| crystal | symmetry | system | theory | total spin magnetic moment of the cell [μB] | max. atomic spin moment ms [μB] |
|---|---|---|---|---|---|
| AgNO2 | Imm2, No. 44 | substitutional S impurity at the N site (S_N), 1 of 8 replaced | rVV10 | 1 | 0.127 |
| H4Pb2CuO4Cl2 | P4mm | neutral Cl vacancy (4-fold site), 26-atom cell | GGA-PBEsol | 1 | 0.373 |
| GeMg2N4Si | Pc, No. 7 | substitutional S impurity at the N site (S_N) (site 3 of 4), 1 of 16 replaced | PW91 | 1 | 0.315 |
| AlK8LiP4 | C2/m, No. 12 | substitutional Ge impurity at the P site (Ge_P) (8-fold site), with 25% germanium | GGA-PBE | 1.027 | 0.162 |